DFT results

| Formula | Space group | Case | Method | Result | experiment |
|---|---|---|---|---|---|
| cubic Co2V3N | P4132, #213 | - | PBEsol | mass per unit volume 7.48 g/cc; DOS at the Fermi level 1.12 per eV per atom | - |
| tetragonal BiAgK2 | I4/mmm, #139 | - | PBE | mass per unit volume 3.69 g/cc; energy relative to competing phases 133 meV per atom; cohesion energy 1.91 eV/atom; DOS at the Fermi level 0.03 per eV per atom | - |
| rhombohedral lutetium chromite | R-3, #148 | - | r²SCAN+U | mass per unit volume 7.88 g/cc; energy relative to competing phases 114 meV per atom | - |
| trigonal V2Nb4K4O17 | P3m1, #156 | - | r2SCAN | mass per unit volume 3.81 g/cc; energy relative to competing phases 53 meV per atom; cohesion energy 5.89 eV/atom | - |
| Zr3Co4Sn3 | Imm2 | - | r²SCAN+rVV10 | mass per unit volume 8.25 g/cc; energy relative to competing phases 25 meV per atom; cohesion energy 5.27 eV/atom; DOS at the Fermi level 0.55 per eV per atom | - |
| ScAsO3 | R3m | - | r²SCAN+D4 | mass per unit volume 3.88 g/cc | - |
| cubic Sn4Ni3Th3 | I-43d, #220 | - | r2SCAN | mass per unit volume 9.93 g/cc; energy relative to competing phases 20 meV per atom; cohesion energy 5.12 eV/atom; DOS at the Fermi level 1.08 per eV per atom | - |
| trigonal HfSeS | P3m1, #156 | - | r²SCAN+rVV10 | mass per unit volume 6.75 g/cc; energy relative to competing phases 2 meV per atom | - |
| NaSrAs | P4/nmm | - | PBE | mass per unit volume 3.68 g/cc; energy relative to competing phases 24 meV per atom; cohesion energy 2.74 eV/atom | - |
| tetragonal WFe2O6 | I41/amd, #141 | - | PBE | mass per unit volume 4.00 g/cc; energy relative to competing phases 1229 meV per atom; cohesion energy 4.55 eV/atom; DOS at the Fermi level 0.30 per eV per atom | - |
| cubic GaBeIr2 | Fm-3m, #225 | non-spin-polarized | r2SCAN | mass per unit volume 15.48 g/cc; cohesion energy 5.75 eV/atom; DOS at the Fermi level 0.19 per eV per atom | - |
| hexagonal Mn2NiSe3 | P63/mcm, #193 | - | r²SCAN+rVV10 | mass per unit volume 6.06 g/cc; energy relative to competing phases 66 meV per atom; cohesion energy 3.99 eV/atom | - |
| Cs2(AsF6)F | P4/nmm | - | r2SCAN | mass per unit volume 3.71 g/cc; energy relative to competing phases 106 meV per atom; cohesion energy 3.64 eV/atom | - |
| hexagonal Sn2NbTi3B4 | P-6m2, #187 | - | PBE | mass per unit volume 6.53 g/cc; energy relative to competing phases 28 meV per atom; cohesion energy 6.14 eV/atom; DOS at the Fermi level 0.45 per eV per atom | - |
| orthorhombic AlNiSc | Cmcm, #63 | - | r2SCAN | mass per unit volume 4.70 g/cc; energy relative to competing phases 8 meV per atom; cohesion energy 4.72 eV/atom; DOS at the Fermi level 0.57 per eV per atom | - |
| orthorhombic NiK2P2 | Cmcm, #63 | - | r2SCAN | mass per unit volume 2.71 g/cc; energy relative to competing phases -48 meV per atom; cohesion energy 3.21 eV/atom | - |
| hexagonal Be3Pt2La | P6/mmm, #191 | - | r2SCAN | mass per unit volume 9.98 g/cc; energy relative to competing phases 182 meV per atom; DOS at the Fermi level 0.40 per eV per atom | - |
| Li2MnTeO6 | P-31c | - | r2SCAN | mass per unit volume 4.72 g/cc; cohesion energy 4.38 eV/atom | - |
| trigonal PtNiF6 | P-31c, #163 | - | PBE | mass per unit volume 6.22 g/cc; energy relative to competing phases 16 meV per atom; cohesion energy 3.64 eV/atom | PtNiF6 (LiSbF6 type, R-3): density 6.35 g/cm³ (powder) |
| Pb6Mg2Ge11O30 | P3 | - | r²SCAN+rVV10 | mass per unit volume 6.81 g/cc | - |
| tetragonal Mn2RbPTe | I4mm, #107 | - | r2SCAN | mass per unit volume 4.39 g/cc; energy relative to competing phases 35 meV per atom; cohesion energy 3.36 eV/atom | - |
| ferroelectric lithium niobate | - | - | r2SCAN | mass per unit volume 4.64 g/cc; energy relative to competing phases -27 meV per atom; cohesion energy 6.10 eV/atom | density 4.6 g/cm³ |
| cubic ytterbium oxychloride | P213, #198 | - | r²SCAN+rVV10 | mass per unit volume 7.29 g/cc; energy relative to competing phases 122 meV per atom; cohesion energy 5.16 eV/atom | - |
| trigonal Nb3SeI7 | P3m1, #156 | - | r²SCAN+rVV10 | mass per unit volume 6.03 g/cc; energy relative to competing phases -32 meV per atom; cohesion energy 3.76 eV/atom | - |